Calculated properties

cubic magnesium oxide in Fm3̄m, Fe_Mg center, substitution level 1/27 by DFT-PBE => net spin moment of the cell 4 μB, largest spin moment on one atom 3.516 μB
t-zirconium dioxide, neutral V_Zr center, 24-atom host supercell by r²SCAN+rVV10 (remark: doubtful) => net spin moment of the cell 4 μB